DFT results

Calculations on C14H36Cd2Cl8N6 (P-1, no. 2) with hybrid DFT (HSE06) yield a computed bandgap energy of 4.98 eV. Calculations on Sr2Cu3Ge (Fmmm, no. 69) with DFT (r2SCAN) yield an EFG tensor eigenvalue V_zz for Ge of 1.52 ×10²¹ V/m², a Ge quadrupolar asymmetry parameter η_Q of 0.25, a magnitude of the Ge quadrupole coupling constant of 7.18 MHz and a highest pure quadrupole resonance frequency of germanium of 1.19 MHz. Calculations on La6RuAg5 (Cmmm, no. 65) with DFT (r2SCAN) yield a wavelength of the dip in R(λ) of 620 nm and a reflectance R(λ_dip) of 51 %. With r2SCAN shifted to the HSE06 gap, we obtain for SrAl2GeO6 (C2/c, no. 15) a real part of the refractive index for E ∥ b at 589 nm of 1.63, a n (E ∥ a, λ = 589 nm) of 1.63 and an index of refraction at 589 nm for light polarized perpendicular to the ab-plane of 1.68.